First-principles data

Crystal & Theory & Stretched Ru-C bond length in the TS geometry (bond breaking) [Å] & ν$_{imag}$ of the transition state (magnitude, slab frozen) [cm⁻¹] & q$_{ads}$(TS), net Bader charge [e] & Zero-point energy correction to the forward activation energy [eV] \\
\hline
Ru(CH$_{3}$)(CO)(a) → Ru(CH$_{3}$)(a) + CO(a) on the ruthenium (0001) surface & rev-vdW-DF2 & 2.96 & 71 & -0.29 & -0.02 \\